Calculated properties

r²SCAN ΔSCF run on zinc-blende ZnS (space group F-43m), Pb on Zn's site, charge 0, atom: Zn with 4 S at 2.33 to 2.34 Å, 5.4 Å from the defect (remark: such values missed their lab check, which had only other elements) finished: ΔBE(Zn 2p) vs. defect-free bulk = 0.03 eV, initial-state component of the zinc 2p XPS chemical shift, referenced to the defect-free host = 0.02 eV, ΔEB(Zn 2p) due to final-state effects (vs. the pristine host) = 0.01 eV
HSE06 ΔSCF on r²SCAN geometries run on α-Al2O3 (space group R-3c), Zn on Al's site next to interstitial Cu, charge 0, atom: Zn with 6 O at 1.89 to 2.33 Å, part of the defect (remark: such values missed their lab check, which had only other elements) finished: Zn 2p core-level binding energy shift relative to substitutional Zn on the Al site in charge state -1 = 0.82 eV
HSE06 ΔSCF on r²SCAN geometries run on a-GaZnO (Ga:Zn = 1:1), Zn atom (with a share of the trapped electrons; neighbours O at 1.89 and 2.01 Å; nearest metal Ga at 2.32 Å; 2.31 Å from the defect) at interstitial H (charge -1; as a hydroxyl; nearest metals Zn at 2.3 Å, Zn at 2.4 Å, Ga at 2.6 Å, Zn at 2.9 Å and Ga at 2.9 Å) (remark: not checked against measurements; a learned potential made the glass; metals trap two of the electrons; includes a lasting rearrangement of the glass; without the cell's charged background, about 0.2 eV higher per unit of positive charge) finished: Zn 2p core-level binding energy shift relative to the Zn average in the defect-free film = 0.55 eV
HSE06 ΔSCF on r²SCAN geometries run on a-InZnO (In:Zn = 1:3), Zn atom (neighbours O at 1.94 and 1.99 Å; H at 1.59 and 1.74 Å; nearest metal Zn at 2.83 Å; 1.59 Å from the defect) at an O vacancy holding two H (charge 0; as two H on metals; the missing O was bonded to 4 Zn; nearest metals Zn at 1.7 Å, Zn at 2.0 Å, Zn at 2.5 Å, Zn at 3.1 Å and Zn at 3.4 Å) (remark: not checked against measurements; a learned potential made the glass; includes a lasting rearrangement of the glass) finished: Zn 2p core-level binding energy shift relative to the Zn average in the defect-free film = 0.16 eV
LAK ΔSCF on r²SCAN geometries run on amorphous Ga-Zn oxide (Ga:Zn = 1:5), Zn atom (with a share of the trapped electrons; neighbours O at 2.02, 2.05 and 2.19 Å; nearest metal Zn at 2.45 Å; 3.25 Å from the defect) at an O vacancy holding one H (charge -1; as H on metal; the missing O was bonded to 2 Ga and 1 Zn; nearest metals Ga at 1.6 Å, Zn at 2.0 Å, Ga at 2.9 Å, Zn at 3.0 Å and Zn at 3.3 Å) (remark: not checked against measurements; a learned potential made the glass; metals trap two of the electrons, and in HSE06 such forms are almost never as stable as charge +1; without the cell's charged background, about 0.2 eV higher per unit of positive charge) finished: Zn 2p core-level binding energy shift relative to the Zn average in the defect-free film = 0.01 eV
r²SCAN ΔSCF run on amorphous Ga-Zn oxide (Ga:Zn = 1:2), Zn atom (neighbours O at 1.98 and 2.10 Å; H at 1.56 Å; nearest metal Zn at 2.71 Å; 1.56 Å from the defect) at an O vacancy with one H 2.6 Å away (charge -1; as H on metal; the missing O was bonded to 4 Zn; the metals nearest to the vacant site are Zn at 1.5 Å, Zn at 1.6 Å, Zn at 1.8 Å, Zn at 2.1 Å and Zn at 3.5 Å) (remark: not checked against measurements; a learned potential made the glass; metals trap two of the electrons, and in HSE06 such forms are almost never as stable as charge +1; without the cell's charged background, about 0.2 eV higher per unit of positive charge) finished: Zn 2p core-level binding energy shift relative to the Zn average in the defect-free film = 0.07 eV
PBEsol ΔSCF on HSE06 geometries run on amorphous HfO2 on amorphous InGa3Zn2O8, Zn atom (bonded to 4 O at 1.94 to 2.09 Å; 4.7 Å from the defect's centre; 0.5 Å into the amorphous InGa3Zn2O8 from the interface) at an O vacancy with added H (charge +3; 4.2 Å into the amorphous InGa3Zn2O8 from the interface) in a stack (remark: atoms' shifts narrowly missed their lab check; one small model of the interface; includes a wider rearrangement of the stack; atoms move off their sites; the passivant doesn't stay bonded at the defect) finished: ΔBE(Zn 2p) vs. the interior mean of defect-free amorphous InGa3Zn2O8 = 0.31 eV, initial-state part of ΔEB(Zn 2p) w.r.t. the mean EB of interior sites in amorphous InGa3Zn2O8 with the defect absent = 0.37 eV, core-hole relaxation contribution to the Zn 2p chemical shift vs. the defect-free a-InGa3Zn2O8 interior average = -0.06 eV
r²SCAN ΔSCF run on amorphous In-Zn oxide (In:Zn = 1:5), Zn atom (neighbours O at 1.94, 2.00 and 2.02 Å; H at 1.61 Å; nearest metal In at 2.85 Å; 1.61 Å from the defect) at an O vacancy with one H 4.0 Å away (charge -1; as H on metal; the missing O was bonded to 4 Zn; the metals nearest to the vacant site are In at 1.9 Å, Zn at 2.0 Å, Zn at 2.0 Å, Zn at 2.0 Å and In at 3.2 Å) (remark: not checked against measurements; a learned potential made the glass; it may ionize in a larger cell; metals trap two of the electrons, and in HSE06 such forms are almost never as stable as charge +1; without the cell's charged background, about 0.2 eV higher per unit of positive charge) finished: Zn 2p core-level binding energy shift relative to the Zn average in the defect-free film = -0.09 eV
r²SCAN ΔSCF run on amorphous In-Ga-Zn oxide (In:Ga:Zn = 2:1:3), Zn atom (neighbours O at 1.93, 2.03, 2.09 and 2.09 Å; H at 1.74 Å; nearest metal Zn at 3.04 Å; 1.74 Å from the defect) at interstitial H (charge -1; as H on metal; nearest metals Zn at 1.7 Å, In at 1.8 Å, Zn at 2.7 Å, Zn at 2.8 Å and Zn at 3.0 Å) (remark: not checked against measurements; a learned potential made the glass; usually not the lowest form at this charge; includes a lasting rearrangement of the glass; without the cell's charged background, about 0.2 eV higher per unit of positive charge) finished: Zn 2p core-level binding energy shift relative to the Zn average in the defect-free film = -0.52 eV
HSE06 ΔSCF on r²SCAN geometries run on a-InGaZnO (In:Ga:Zn = 2:3:1), Zn atom (with a share of the trapped electrons; neighbours O at 1.97, 2.00 and 2.10 Å; nearest metal In at 2.54 Å; 1.42 Å from the defect) at an O vacancy (charge 0; the missing O was bonded to 2 In, 1 Ga and 1 Zn; nearest metals Zn at 1.4 Å, In at 1.8 Å, In at 2.3 Å, Ga at 2.7 Å and Ga at 3.8 Å) (remark: not checked against measurements; a learned potential made the glass) finished: Zn 2p core-level binding energy shift relative to the Zn average in the defect-free film = 0.27 eV
HSE06 ΔSCF run on amorphous Al2O3 on an amorphous InGaZnO4 substrate, Zn atom (bonded to 4 O at 1.95 to 2.17 Å and 1 F at 2.11 Å; bonded to the added F; 4.0 Å into the amorphous InGaZnO4 from the interface) at Sn on Ga's site with added F (charge 0; 2.8 Å into the amorphous InGaZnO4 from the interface) in a stack (remark: atoms' shifts narrowly missed their lab check; one small model of the interface; includes a wider rearrangement of the stack) finished: XPS binding-energy shift of Zn 2p from the same atom's defect-free value = -0.24 eV